Relaxed structures from a DFT study of Ru substituting for Al at the coincidence interface of NiAl(110) with O-terminated α-quartz SiO2(0001)

They can include metastable forms and reference structures, such as a clean host or a free molecule. Learned potentials proposed many of the starting structures, and made any amorphous part.

A periodic cell (Al91Ni92O96RuSi40), relaxed in r2SCAN with the first 54 atoms held:
320
Lattice="8.5906 0 0 0 20.2483 0 -0.2055 -1.1179 22.9978" pbc="T T T"
Al 0.323 1.729 0.011
Al 5.979 9.548 0.025
Al 0.394 13.598 -0.001
Ni 4.376 11.595 0.145
Ni 4.623 15.631 0.084
Ni 7.573 15.771 0.084
Al 6.074 5.73 0.183
Ni 1.766 19.882 0.2
Ni 4.412 19.917 0.238
Ni 7.407 20.069 0.189
Ni 7.306 3.6 0.286
Ni 2.131 4.267 0.263
Ni 1.568 7.398 0.301
Ni 7.726 11.599 0.334
Ni 4.506 3.777 0.377
Ni 7.671 7.635 0.387
Ni 3.167 9.546 0.438
Ni 1.755 11.624 0.533
O 2.204 10.683 20.132
Si 1.721 12.199 20.113
Si 6.151 -0.818 20.418
Si 1.805 7.101 20.401
Si 5.924 9.851 20.381
Si 6.051 14.707 20.443
Si 1.688 17.089 20.406
Si 5.831 4.633 20.533
Si 1.35 2.234 20.606
O 5.475 0.411 21.19
O 1.165 8.38 21.202
O 6.087 8.532 21.294
O 2.344 15.921 21.348
O 1.01 3.581 21.419
O 5.422 11.062 21.354
O 6.557 13.489 21.383
O 5.229 15.69 21.448
O 6.41 18.176 21.432
O 2.326 6.003 21.451
Al 2.36 9.73 21.535
O 0.728 17.831 21.503
O 6.87 3.853 21.569
O 1.46 12.817 21.64
O 1.416 0.973 21.668
O 4.889 5.296 21.715
Al -0.101 4.444 22.546
Al 3.287 5 22.596
Al 5.874 12.322 22.563
Al 5.809 16.915 22.613
Al 5.644 0.659 22.918
Al 0.334 8.46 22.94
Al 3.006 16.685 22.894
Al 0.069 16.781 22.876
Al 2.833 0.674 22.972
Al 2.891 12.56 22.989
Ni 1.487 14.754 22.977
Ni 4.701 13.737 1.823
Ni 4.662 17.791 1.836
Ni 7.375 17.815 1.773
Ni 7.428 13.741 1.918
Al 3.176 15.748 1.942
Ni 1.739 17.773 1.905
Ni 7.425 1.652 2.009
Al 0.364 3.656 2.037
Al 0.329 15.741 1.968
Al 6.059 15.764 1.977
Al 0.27 19.825 2.049
Ni 1.721 1.564 2.069
Ni 4.57 1.613 2.08
Ni 4.498 5.677 2.07
Ni 7.559 5.654 2.062
Al 3.198 7.739 2.053
Al 6.011 7.653 2.08
Ni 7.483 9.664 2.06
Al 6.049 11.715 2.068
Ni 1.757 13.711 2.096
Al 3.127 19.819 2.126
Al 6.003 19.866 2.064
Al 6.006 3.664 2.205
Ni 1.775 5.705 2.179
Ni 4.723 9.714 2.186
Al 3.27 11.695 2.248
Al 3.118 3.598 2.257
Al 0.377 7.703 2.263
Ni 1.692 9.727 2.313
Al 0.283 11.722 2.319
Al 0.272 17.776 3.921
Al 3.19 17.78 3.943
Al 6.037 13.753 4.047
Ni 1.754 15.757 3.954
Ni 4.625 15.778 3.982
Ni 7.457 15.761 3.999
Al 6.04 17.798 3.966
Al 0.282 1.601 4.099
Al 3.143 1.589 4.143
Al 6.041 1.601 4.116
Ni 7.501 3.624 4.128
Al 6.032 5.644 4.097
Al 0.323 5.651 4.133
Ni 4.607 7.663 4.062
Ni 7.453 7.66 4.103
Al 0.298 13.758 4.11
Al 3.221 13.753 4.078
Ni 1.689 19.818 4.081
Ni 4.603 19.816 4.072
Ni 7.462 19.819 4.072
Ni 1.676 3.613 4.19
Ni 4.601 3.614 4.173
Al 3.174 5.647 4.171
Ni 1.797 7.689 4.172
Al 0.295 9.7 4.22
Al 3.216 9.703 4.196
Al 6.069 9.697 4.153
Ni 1.777 11.723 4.238
Ni 4.667 11.723 4.214
Ni 7.428 11.743 4.224
Ni 1.725 17.805 5.886
Al 0.36 15.756 6.041
Al 3.143 15.766 6.032
Al 6.037 15.768 6.049
Ni 4.577 17.81 6.003
Ni 7.492 17.767 5.988
Ni 4.615 1.616 6.146
Ni 1.735 5.687 6.14
Ni 7.459 5.692 6.082
Al 3.21 7.676 6.15
Al 6.022 7.673 6.106
Ni 1.77 13.724 6.149
Al 0.297 19.817 6.119
Al 3.137 19.836 6.086
Al 6.04 19.819 6.089
Ni 1.671 1.601 6.182
Ni 7.496 1.594 6.182
Al 3.128 3.62 6.171
Al 6.084 3.61 6.188
Ni 4.639 5.61 6.171
Al 0.327 7.659 6.201
Ni 1.757 9.726 6.211
Ni 4.638 9.703 6.211
Ni 7.466 9.707 6.165
Al 0.302 11.732 6.239
Al 3.211 11.727 6.217
Al 6.057 11.753 6.244
Ni 4.616 13.757 6.151
Ni 7.471 13.76 6.174
Al 0.3 3.682 6.274
Ni 4.49 15.794 8.027
Ni 7.597 15.767 8.028
Al 0.363 17.778 7.956
Al 3.087 17.8 7.955
Al 6.034 17.766 7.975
Al 3.156 1.593 8.107
Ni 4.563 3.609 8.133
Al 3.144 5.641 8.104
Al 6.165 5.627 8.13
Ni 4.631 7.654 8.138
Ni 7.401 7.741 8.073
Ni 4.55 19.796 8.063
Ni 7.473 19.791 8.143
Al 6.05 1.531 8.166
Ni 1.841 7.71 8.159
Al 0.292 9.695 8.178
Al 3.208 9.69 8.196
Al 6.077 9.728 8.171
Al 0.372 13.735 8.161
Al 3.221 13.726 8.197
Al 5.968 13.836 8.239
Ni 1.733 19.837 8.23
Al 0.292 1.571 8.261
Ni 1.739 3.615 8.339
Ni 7.549 3.563 8.34
Ru 0.267 5.688 8.282
Ni 1.799 11.726 8.265
Ni 4.636 11.707 8.269
Ni 1.787 15.707 8.288
Ni 7.409 11.784 8.357
Ni 6.08 15.841 9.845
Ni 4.539 17.743 9.767
Ni 7.487 17.824 9.799
Ni 4.653 5.691 9.945
Ni 7.499 13.813 9.948
Ni 4.559 1.561 10.01
Ni 1.913 5.655 10.043
Ni 0.3 7.524 10.005
Ni 4.704 9.644 10.025
Ni 1.687 9.685 10.036
Ni 1.687 17.802 9.957
Ni 1.855 1.57 10.067
Al 5.948 3.573 10.091
Ni 7.497 9.582 10.095
Ni 1.805 13.646 10.112
Ni 7.369 1.615 10.173
Al 6.098 7.657 10.203
Ni 5.92 19.703 10.179
Al 0.146 -0.397 10.344
Ni 7.335 5.568 10.252
Al 0.311 11.748 10.334
Al 0.25 15.858 10.317
Al 3.186 7.684 10.419
Al 3.254 11.599 10.35
Al 3.295 15.802 10.354
Al 3.267 3.644 10.509
Al 3.303 19.729 10.455
Al 0.405 3.625 10.57
Al 6.05 11.722 10.576
O 4.569 12.337 11.627
O 7.622 11.328 11.708
O 3.155 14.529 11.652
Al 6.004 17.505 11.66
O 0.196 15.331 12.022
Al 5.531 0.875 12.098
Al 0.914 8.078 12.147
Al 1.367 18.351 12.181
O 0.329 -0.435 12.318
O 3.647 4.124 12.281
O 0.635 4.196 12.286
Al 5.229 5.381 12.285
O 7.037 5.567 12.326
O 2.74 7.99 12.275
O 2.919 19.194 12.54
O 7.123 1.432 12.604
Si 3.946 13.502 12.651
O 4.62 17.159 12.7
O 7.237 17.373 12.888
O 4.951 6.855 13.125
O 0.435 9.433 13.094
O 4.481 1.717 13.196
Si 8.344 5.179 13.179
Si 8.133 10.744 13.186
Si 8.209 16.173 13.236
Si 8.284 0.654 13.373
Si 4.028 18.421 13.442
Si 4.021 3.171 13.549
Si 3.8 7.845 13.526
O 5.129 14.27 13.473
O 0.606 6.603 13.682
O 2.958 12.71 13.702
O 0.994 17.226 13.681
O 5.24 19.511 13.732
O 0.399 11.967 13.832
O 0.79 1.696 13.93
O 5.286 4.192 13.977
O 4.409 9.274 13.986
O 6.791 10.421 14.001
O 7.561 15.177 14.345
O 7.648 -0.155 14.647
O 7.804 4.571 14.6
O 2.919 3.087 14.72
O 2.966 7.192 14.748
Si 1.762 12.177 14.69
Si 6.083 14.591 14.762
O 3.295 17.931 14.807
Si 5.696 9.661 14.889
Si 6.158 -0.584 15.097
Si 1.437 6.941 15.141
Si 1.818 17.381 15.136
Si 1.719 2.097 15.185
Si 6.33 4.401 15.239
O 2.033 10.765 15.459
O 6.237 13.192 15.548
O 6.288 8.318 15.586
O 1.725 15.907 15.695
O 2.21 0.694 15.817
O 0.93 8.31 15.838
O 1.522 13.296 15.832
O 5.441 15.695 15.767
O 6.138 18.26 15.854
O 5.466 0.562 15.987
O 5.867 5.713 16.038
O 5.272 10.719 16.022
O 6.233 3.087 16.14
O 1.398 5.653 16.101
O 1.145 18.48 16.09
O 0.967 2.975 16.319
Si 1.539 9.662 16.553
Si 6.062 7.177 16.706
Si 5.722 12.13 16.656
Si 1.575 14.647 16.694
Si 5.756 16.958 16.735
Si 1.704 -0.437 16.854
Si 5.674 1.819 16.97
Si 1.233 4.373 17.088
O 2.824 9.257 17.439
O 4.392 12.652 17.395
O 0.358 10.259 17.486
O 0.202 14.776 17.538
O 4.25 2.205 17.632
O 7.389 7.087 17.636
O 4.76 7.5 17.592
O 2.879 14.737 17.637
O 4.408 17.216 17.602
O 0.458 0.121 17.692
O 6.925 11.936 17.695
O 7.056 16.72 17.668
O 2.98 -0.812 17.751
O -0.121 4.649 17.94
O 2.573 4.226 18.019
O 6.75 1.427 18.084
Si 3.862 8.546 18.443
Si 3.843 13.734 18.448
Si 8.052 11.136 18.514
Si 8.145 15.891 18.523
Si 3.873 18.39 18.594
Si 3.598 3.178 18.743
Si 7.95 5.995 18.686
Si 8.04 0.758 18.766
O 0.806 16.749 19.087
O 4.817 9.603 19.199
O 0.373 12.28 19.23
O 5.11 14.418 19.159
O 5.21 19.067 19.155
O 0.651 6.565 19.433
O 0.183 1.959 19.544
O 4.845 3.888 19.505
O 3.05 7.688 19.557
O 7.331 10.213 19.629
O 2.929 13.1 19.591
O 6.741 5.651 19.696
O 7.594 -0.402 19.787
O 2.766 2.326 19.832
O 7.418 15.315 19.832
O 2.963 17.905 19.831

A periodic cell (Al91Ni92O96RuSi40, net moment 1.9 μB), relaxed in r2SCAN with the first 54 atoms held:
320
Lattice="8.5906 0 0 0 20.2483 0 -0.2055 -1.1179 22.9978" pbc="T T T"
Al 0.323 1.729 0.011
Al 5.979 9.548 0.025
Al 0.394 13.598 -0.001
Ni 4.376 11.595 0.145
Ni 4.623 15.631 0.084
Ni 7.573 15.771 0.084
Al 6.074 5.73 0.183
Ni 1.766 19.882 0.2
Ni 4.412 19.917 0.238
Ni 7.407 20.069 0.189
Ni 7.306 3.6 0.286
Ni 2.131 4.267 0.263
Ni 1.568 7.398 0.301
Ni 7.726 11.599 0.334
Ni 4.506 3.777 0.377
Ni 7.671 7.635 0.387
Ni 3.167 9.546 0.438
Ni 1.755 11.624 0.533
O 2.204 10.683 20.132
Si 1.721 12.199 20.113
Si 6.151 -0.818 20.418
Si 1.805 7.101 20.401
Si 5.924 9.851 20.381
Si 6.051 14.707 20.443
Si 1.688 17.089 20.406
Si 5.831 4.633 20.533
Si 1.35 2.234 20.606
O 5.475 0.411 21.19
O 1.165 8.38 21.202
O 6.087 8.532 21.294
O 2.344 15.921 21.348
O 1.01 3.581 21.419
O 5.422 11.062 21.354
O 6.557 13.489 21.383
O 5.229 15.69 21.448
O 6.41 18.176 21.432
O 2.326 6.003 21.451
Al 2.36 9.73 21.535
O 0.728 17.831 21.503
O 6.87 3.853 21.569
O 1.46 12.817 21.64
O 1.416 0.973 21.668
O 4.889 5.296 21.715
Al -0.101 4.444 22.546
Al 3.287 5 22.596
Al 5.874 12.322 22.563
Al 5.809 16.915 22.613
Al 5.644 0.659 22.918
Al 0.334 8.46 22.94
Al 3.006 16.685 22.894
Al 0.069 16.781 22.876
Al 2.833 0.674 22.972
Al 2.891 12.56 22.989
Ni 1.487 14.754 22.977
Ni 4.7 13.735 1.831
Ni 4.66 17.794 1.836
Ni 7.373 17.816 1.772
Ni 7.427 13.743 1.923
Al 3.176 15.747 1.948
Ni 1.737 17.771 1.905
Ni 7.421 1.654 1.998
Al 0.363 3.661 2.029
Al 3.196 7.74 2.05
Ni 7.484 9.668 2.045
Al 0.327 15.74 1.972
Al 6.056 15.763 1.984
Al 0.269 19.824 2.038
Ni 1.722 1.563 2.057
Ni 4.566 1.612 2.064
Ni 4.497 5.677 2.064
Ni 7.556 5.659 2.07
Al 6.011 7.655 2.079
Al 6.053 11.718 2.075
Ni 1.755 13.712 2.103
Al 3.124 19.816 2.117
Al 6.002 19.866 2.053
Al 3.117 3.599 2.246
Al 6.002 3.667 2.2
Ni 1.766 5.707 2.181
Ni 4.721 9.719 2.179
Al 0.374 7.706 2.263
Ni 1.688 9.734 2.311
Al 0.28 11.729 2.324
Al 3.264 11.701 2.256
Al 0.269 17.775 3.92
Al 3.184 17.776 3.943
Ni 1.748 15.755 3.965
Ni 4.621 15.774 3.999
Ni 7.458 15.757 4.013
Al 6.038 17.792 3.963
Ni 4.6 19.809 4.047
Ni 7.456 19.816 4.044
Al 0.279 1.601 4.071
Al 3.141 1.591 4.121
Al 6.034 1.608 4.093
Ni 7.498 3.634 4.109
Al 6.035 5.644 4.102
Al 0.322 5.659 4.144
Ni 4.605 7.655 4.055
Ni 7.454 7.654 4.108
Al 6.069 9.698 4.133
Al 0.296 13.756 4.128
Al 3.213 13.752 4.095
Al 6.038 13.756 4.061
Ni 1.686 19.815 4.059
Ni 1.682 3.619 4.17
Ni 4.589 3.622 4.164
Al 3.162 5.652 4.159
Ni 1.792 7.69 4.169
Al 0.289 9.709 4.22
Al 3.217 9.708 4.185
Ni 4.672 11.728 4.214
Ni 1.75 11.724 4.26
Ni 7.444 11.754 4.252
Ni 1.718 17.816 5.894
Al 3.131 15.774 6.048
Ni 4.571 17.816 5.998
Ni 7.491 17.776 5.986
Ni 1.676 1.605 6.149
Ni 4.607 1.641 6.116
Ni 7.486 1.609 6.142
Ni 4.6 5.613 6.149
Ni 7.503 5.669 6.136
Al 6.013 7.647 6.1
Al 3.216 7.674 6.136
Ni 7.408 9.653 6.118
Al 0.357 15.766 6.059
Al 6.038 15.778 6.064
Al 0.284 19.828 6.083
Al 3.137 19.848 6.056
Al 6.04 19.833 6.05
Al 3.117 3.637 6.161
Al 6.073 3.633 6.163
Al 0.306 3.652 6.2
Ni 1.713 5.69 6.175
Al 0.321 7.734 6.204
Ni 1.806 9.702 6.185
Ni 4.648 9.705 6.182
Al 3.214 11.746 6.217
Ni 1.743 13.72 6.162
Ni 4.617 13.776 6.168
Ni 7.483 13.761 6.199
Al 6.054 11.767 6.254
Al 0.289 11.672 6.351
Ni 4.47 15.842 8.05
Ni 7.604 15.803 8.049
Al 0.354 17.82 7.973
Al 3.078 17.848 7.955
Al 6.027 17.8 7.96
Ni 4.576 19.842 8.003
Al 3.142 1.629 8.075
Al 6.047 1.587 8.108
Ni 4.541 3.656 8.128
Al 6.086 5.653 8.1
Ni 1.857 7.742 8.132
Ni 4.621 7.683 8.136
Ni 7.371 7.7 8.098
Al 3.231 9.723 8.148
Al 6.081 9.752 8.142
Ni 7.469 19.844 8.106
Ni 1.693 -0.364 8.161
Al 0.284 1.63 8.203
Al 3.156 5.682 8.156
Al 0.288 5.765 8.214
Al 0.368 13.747 8.197
Al 3.212 13.785 8.212
Ni 1.715 3.69 8.3
Ni 7.566 3.672 8.253
Ru 0.261 9.779 8.252
Ni 1.909 11.765 8.323
Ni 4.629 11.774 8.276
Al 5.964 13.909 8.276
Ni 1.781 15.757 8.315
Ni 7.276 11.876 8.439
Ni 6.058 15.923 9.85
Ni 4.544 17.836 9.76
Ni 7.444 17.904 9.796
Ni 4.582 1.675 9.941
Ni 1.812 1.653 10.026
Ni 1.728 5.745 10.038
Ni 4.681 5.745 9.962
Ni 0.323 7.81 9.977
Ni 4.675 9.707 10.029
Ni 1.884 9.772 10.036
Ni 7.507 13.898 10.009
Ni 1.7 17.905 9.981
Ni 5.924 -0.443 10.149
Ni 7.373 1.7 10.084
Al 5.989 3.672 10.056
Ni 7.443 5.678 10.142
Ni 7.301 9.694 10.144
Ni 1.802 13.699 10.146
Al 3.279 -0.385 10.178
Al 6.067 7.706 10.229
Al 0.302 11.751 10.261
Al 0.253 15.98 10.292
Al 0.114 -0.328 10.36
Al 3.183 7.728 10.422
Al 3.29 11.678 10.394
Al 3.288 15.9 10.407
Al 3.243 3.74 10.472
Al 0.389 3.635 10.606
Al 6.037 11.834 10.609
O 7.646 11.286 11.682
O 4.573 12.422 11.656
O 3.122 14.59 11.675
Al 5.986 17.645 11.686
O 0.079 15.337 11.945
Al 5.555 0.998 12.009
Al 0.938 7.961 12.179
Al 1.354 18.418 12.235
O 0.237 -0.411 12.296
O 3.63 4.148 12.257
O 0.636 4.163 12.327
Al 5.258 5.381 12.289
O 7.066 5.575 12.301
O 2.759 7.913 12.292
O 4.502 17.227 12.545
O 7.077 1.489 12.714
Si 3.914 13.566 12.68
O 7.151 17.347 12.942
O 0.458 9.381 13.033
O 2.733 19.185 12.957
O 4.417 1.702 13.114
Si 8.336 5.163 13.191
O 4.983 6.827 13.174
Si 8.155 10.689 13.155
Si 8.161 16.157 13.217
Si 8.236 0.651 13.412
Si 3.995 3.162 13.504
Si 3.817 7.809 13.546
O 5.085 14.333 13.506
Si 3.952 18.339 13.546
O 0.621 6.587 13.687
O 2.934 12.743 13.711
O 0.95 17.152 13.664
O 0.408 11.914 13.811
O 5.19 19.377 13.839
O 5.287 4.156 13.943
O 0.781 1.653 13.963
O 4.412 9.252 13.984
O 6.815 10.362 13.975
O 7.558 15.121 14.316
O 7.781 4.584 14.613
O 7.622 -0.202 14.663
O 2.913 3.084 14.693
Si 1.75 12.158 14.688
O 2.976 7.172 14.773
Si 6.082 14.582 14.775
Si 5.71 9.63 14.876
O 3.358 17.581 14.87
Si 6.138 -0.628 15.141
Si 1.792 17.297 15.123
Si 1.728 2.086 15.187
Si 6.301 4.383 15.23
Si 1.444 6.928 15.159
O 2.048 10.747 15.449
O 6.219 13.161 15.524
O 6.289 8.286 15.581
O 0.932 8.305 15.834
O 1.474 13.252 15.843
O 5.485 15.676 15.807
O 1.526 15.877 15.763
O 2.255 0.72 15.859
O 5.45 0.556 15.987
O 5.82 5.689 16.03
O 5.293 10.693 16.007
O 6.161 18.264 15.982
O 1.186 18.508 15.982
O 6.217 3.077 16.139
O 1.388 5.647 16.119
O 0.969 2.973 16.312
Si 1.55 9.652 16.551
Si 5.73 12.104 16.647
Si 6.054 7.147 16.7
Si 1.534 14.59 16.725
Si 1.735 -0.46 16.827
Si 5.784 16.925 16.794
Si 5.681 1.8 16.971
Si 1.237 4.357 17.098
O 2.835 9.242 17.433
O 4.407 12.614 17.408
O 0.376 10.251 17.49
O 7.392 7.043 17.611
O 4.77 7.489 17.606
O 2.897 14.702 17.583
O 0.495 0.06 17.704
O 4.27 2.18 17.662
O 6.943 11.922 17.675
O 0.211 14.661 17.65
O 7.106 16.664 17.685
O 4.451 17.138 17.695
O 3.009 19.359 17.702
O 2.585 4.209 18.016
O -0.107 4.623 17.968
O 6.791 1.405 18.052
Si 3.869 8.538 18.446
Si 3.852 13.72 18.434
Si 8.059 11.125 18.511
Si 8.17 15.843 18.56
Si 3.887 18.358 18.608
Si 7.956 5.979 18.688
Si 8.067 0.73 18.752
Si 3.608 3.166 18.75
O 0.834 16.721 19.083
O 4.815 9.603 19.202
O 0.365 12.266 19.245
O 5.12 14.406 19.152
O 5.207 19.076 19.157
O 0.652 6.572 19.427
O 0.204 1.94 19.527
O 4.851 3.89 19.504
O 3.053 7.688 19.562
O 7.329 10.202 19.622
O 2.918 13.109 19.577
O 6.746 5.653 19.704
O 7.597 -0.406 19.791
O 2.776 2.331 19.851
O 7.428 15.33 19.884
O 2.958 17.925 19.852

A periodic cell (Al91Ni92O96RuSi40, net moment 1.8 μB), relaxed in r2SCAN with the first 54 atoms held:
320
Lattice="8.5906 0 0 0 20.2483 0 -0.2055 -1.1179 22.9978" pbc="T T T"
Al 0.323 1.729 0.011
Al 5.979 9.548 0.025
Al 0.394 13.598 -0.001
Ni 4.376 11.595 0.145
Ni 4.623 15.631 0.084
Ni 7.573 15.771 0.084
Al 6.074 5.73 0.183
Ni 1.766 19.882 0.2
Ni 4.412 19.917 0.238
Ni 7.407 20.069 0.189
Ni 7.306 3.6 0.286
Ni 2.131 4.267 0.263
Ni 1.568 7.398 0.301
Ni 7.726 11.599 0.334
Ni 4.506 3.777 0.377
Ni 7.671 7.635 0.387
Ni 3.167 9.546 0.438
Ni 1.755 11.624 0.533
O 2.204 10.683 20.132
Si 1.721 12.199 20.113
Si 6.151 -0.818 20.418
Si 1.805 7.101 20.401
Si 5.924 9.851 20.381
Si 6.051 14.707 20.443
Si 1.688 17.089 20.406
Si 5.831 4.633 20.533
Si 1.35 2.234 20.606
O 5.475 0.411 21.19
O 1.165 8.38 21.202
O 6.087 8.532 21.294
O 2.344 15.921 21.348
O 1.01 3.581 21.419
O 5.422 11.062 21.354
O 6.557 13.489 21.383
O 5.229 15.69 21.448
O 6.41 18.176 21.432
O 2.326 6.003 21.451
Al 2.36 9.73 21.535
O 0.728 17.831 21.503
O 6.87 3.853 21.569
O 1.46 12.817 21.64
O 1.416 0.973 21.668
O 4.889 5.296 21.715
Al -0.101 4.444 22.546
Al 3.287 5 22.596
Al 5.874 12.322 22.563
Al 5.809 16.915 22.613
Al 5.644 0.659 22.918
Al 0.334 8.46 22.94
Al 3.006 16.685 22.894
Al 0.069 16.781 22.876
Al 2.833 0.674 22.972
Al 2.891 12.56 22.989
Ni 1.487 14.754 22.977
Ni 4.692 13.732 1.836
Ni 4.66 17.792 1.834
Ni 7.373 17.813 1.772
Ni 7.417 13.741 1.904
Al 3.171 15.749 1.936
Ni 1.736 17.773 1.903
Ni 7.422 1.653 2.007
Al 0.362 3.659 2.035
Al 0.327 15.738 1.963
Al 6.056 15.762 1.971
Al 0.268 19.827 2.046
Ni 1.72 1.564 2.065
Ni 4.567 1.612 2.077
Ni 4.496 5.677 2.068
Ni 7.556 5.657 2.067
Al 3.197 7.741 2.059
Al 6.007 7.655 2.084
Ni 7.481 9.666 2.058
Al 6.051 11.714 2.077
Ni 1.759 13.71 2.093
Al 3.123 19.819 2.123
Al 6.003 19.867 2.062
Al 6.001 3.665 2.204
Ni 1.767 5.706 2.184
Ni 4.721 9.717 2.193
Al 3.117 3.598 2.252
Al 0.374 7.705 2.266
Ni 1.691 9.732 2.319
Al 0.281 11.725 2.322
Al 3.26 11.692 2.259
Ni 1.748 15.761 3.946
Al 0.268 17.774 3.911
Al 3.186 17.78 3.936
Al 6.037 13.752 4.043
Ni 4.614 15.776 3.964
Ni 7.457 15.762 3.99
Al 6.033 17.797 3.958
Al 0.279 1.599 4.094
Al 3.139 1.588 4.139
Al 6.037 1.6 4.112
Ni 7.492 3.628 4.114
Al 6.033 5.644 4.109
Al 0.317 5.65 4.144
Ni 4.609 7.663 4.085
Ni 7.444 7.662 4.108
Al 3.204 13.749 4.082
Al 0.297 13.761 4.102
Ni 1.685 19.811 4.079
Ni 4.598 19.818 4.064
Ni 7.46 19.814 4.07
Ni 1.683 3.619 4.178
Ni 4.592 3.619 4.171
Al 3.163 5.651 4.168
Ni 1.795 7.696 4.173
Al 0.287 9.711 4.224
Al 3.207 9.706 4.204
Al 6.071 9.699 4.163
Ni 4.666 11.719 4.218
Ni 1.742 11.723 4.272
Ni 7.446 11.75 4.255
Ni 1.714 17.799 5.878
Al 3.139 15.768 6.019
Al 6.02 15.78 6.023
Ni 4.566 17.817 5.989
Ni 7.497 17.769 5.964
Ni 4.607 1.613 6.144
Ni 7.489 5.65 6.14
Al 6.037 7.65 6.13
Ni 1.758 13.729 6.144
Ni 4.603 13.758 6.126
Ni 7.46 13.79 6.134
Al 0.364 15.734 6.051
Al 0.292 19.82 6.114
Al 3.131 19.832 6.081
Al 6.036 19.817 6.08
Ni 1.678 1.593 6.185
Ni 7.48 1.591 6.183
Al 0.3 3.629 6.214
Al 3.124 3.615 6.17
Al 6.067 3.607 6.179
Ni 4.61 5.614 6.159
Ni 1.712 5.667 6.181
Al 0.31 7.681 6.159
Al 3.191 7.665 6.159
Ni 1.728 9.726 6.225
Ni 4.633 9.671 6.201
Ni 7.478 9.709 6.181
Al 3.211 11.715 6.222
Al 6.044 11.744 6.253
Al 0.286 11.789 6.367
Al 0.355 17.788 7.948
Al 3.08 17.799 7.949
Al 6.036 17.768 7.948
Ni 4.477 15.792 8.017
Ni 7.569 15.802 7.966
Al 3.15 1.577 8.108
Ni 4.542 3.593 8.144
Al 3.156 5.631 8.146
Al 6.087 5.614 8.111
Ni 1.778 7.676 8.139
Ni 7.449 7.662 8.121
Ni 4.549 19.781 8.055
Ni 7.468 19.796 8.139
Al 6.04 1.526 8.16
Al 0.285 1.576 8.245
Al 0.283 5.676 8.228
Ni 4.607 7.642 8.155
Al 0.285 9.7 8.211
Al 3.2 9.653 8.197
Al 6.06 9.666 8.156
Al 3.184 13.732 8.17
Al 5.965 13.842 8.158
Ni 1.721 19.836 8.228
Ni 1.722 3.617 8.302
Ni 7.548 3.598 8.273
Ni 1.91 11.689 8.305
Ni 4.615 11.688 8.278
Ni 1.774 15.727 8.254
Ni 7.261 11.732 8.443
Ru 0.318 13.679 8.377
Ni 6.063 15.835 9.826
Ni 4.558 17.746 9.752
Ni 7.482 17.808 9.784
Ni 1.686 17.78 9.949
Ni 4.558 1.568 10
Ni 1.77 5.633 10.031
Ni 4.666 5.675 9.963
Ni 4.698 9.6 10.034
Ni 7.245 13.796 10.029
Ni 1.836 1.573 10.062
Al 5.967 3.585 10.076
Ni 7.401 5.567 10.147
Ni 0.317 7.613 10.068
Ni 7.44 9.559 10.084
Ni 1.715 9.673 10.059
Ni 7.381 1.631 10.155
Al 6.088 7.625 10.23
Ni 1.964 13.642 10.193
Ni 5.924 19.713 10.171
Al 0.133 -0.409 10.337
Al 0.321 11.741 10.28
Al 0.228 15.774 10.264
Al 3.149 7.644 10.42
Al 3.277 11.55 10.396
Al 3.323 15.815 10.357
Al 3.3 19.729 10.431
Al 3.247 3.652 10.497
Al 0.396 3.571 10.616
Al 6.04 11.619 10.654
O 3.193 14.487 11.632
Al 6.014 17.498 11.649
O 7.678 11.357 11.713
O 4.59 12.285 11.683
O 0.202 15.32 11.993
Al 5.54 0.877 12.086
Al 0.945 8.044 12.207
Al 1.373 18.348 12.167
O 0.328 -0.442 12.309
O 3.64 4.128 12.267
O 0.652 4.184 12.314
Al 5.269 5.383 12.286
O 7.077 5.588 12.298
O 2.773 7.945 12.29
O 2.922 19.193 12.53
O 7.126 1.432 12.614
Si 3.972 13.48 12.669
O 4.623 17.158 12.683
O 7.247 17.362 12.875
O 0.496 9.448 13.097
O 4.475 1.714 13.171
Si 8.357 5.189 13.18
O 4.988 6.833 13.168
Si 8.177 10.749 13.184
Si 8.225 16.164 13.211
Si 8.29 0.647 13.37
Si 4.033 18.42 13.43
Si 4.021 3.171 13.525
Si 3.833 7.829 13.541
O 5.148 14.272 13.473
O 0.631 6.611 13.692
O 2.975 12.72 13.73
O 1.006 17.214 13.663
O 5.245 19.507 13.724
O 0.802 1.685 13.924
O 5.302 4.182 13.95
O 0.419 11.975 13.853
O 4.434 9.269 13.977
O 6.824 10.404 13.978
O 7.583 15.173 14.33
O 7.655 -0.163 14.644
O 7.803 4.595 14.601
O 2.932 3.085 14.71
Si 1.779 12.181 14.713
O 2.989 7.202 14.772
Si 6.107 14.596 14.759
O 3.303 17.923 14.794
Si 5.722 9.662 14.877
Si 6.162 -0.582 15.09
Si 1.824 17.379 15.123
Si 1.731 2.095 15.176
Si 6.326 4.406 15.229
Si 1.459 6.944 15.16
O 2.051 10.767 15.474
O 6.262 13.2 15.549
O 6.302 8.323 15.592
O 1.73 15.908 15.694
O 2.22 0.697 15.818
O 0.939 8.312 15.847
O 5.462 15.7 15.76
O 1.532 13.296 15.854
O 6.139 18.267 15.856
O 5.469 0.57 15.972
O 5.851 5.715 16.027
O 5.293 10.732 15.998
O 6.23 3.095 16.133
O 1.41 5.654 16.11
O 1.15 18.483 16.07
O 0.974 2.977 16.306
Si 1.546 9.665 16.563
Si 5.732 12.138 16.649
Si 6.064 7.175 16.702
Si 1.58 14.656 16.702
Si 5.763 16.963 16.734
Si 1.709 -0.44 16.847
Si 5.679 1.821 16.961
Si 1.239 4.367 17.089
O 2.828 9.256 17.448
O 4.396 12.662 17.379
O 0.361 10.262 17.489
O 0.204 14.782 17.54
O 4.258 2.199 17.634
O 7.394 7.071 17.626
O 4.766 7.501 17.594
O 2.883 14.749 17.645
O 4.414 17.211 17.601
O 2.983 -0.822 17.744
O 0.465 0.112 17.69
O 6.923 11.937 17.701
O 7.061 16.728 17.67
O -0.114 4.64 17.943
O 2.578 4.218 18.019
O 6.761 1.427 18.069
Si 3.867 8.542 18.448
Si 3.846 13.734 18.444
Si 8.052 11.138 18.517
Si 8.145 15.895 18.525
Si 3.875 18.385 18.593
Si 3.603 3.171 18.745
Si 7.954 5.988 18.684
Si 8.044 0.755 18.76
O 0.806 16.753 19.088
O 4.819 9.604 19.2
O 0.371 12.283 19.234
O 5.113 14.414 19.158
O 5.209 19.066 19.155
O 0.653 6.565 19.43
O 0.187 1.956 19.54
O 4.848 3.885 19.506
O 3.054 7.684 19.56
O 7.333 10.212 19.631
O 2.931 13.093 19.583
O 6.743 5.648 19.695
O 7.592 -0.4 19.783
O 2.769 2.323 19.834
O 7.417 15.318 19.833
O 2.964 17.902 19.83
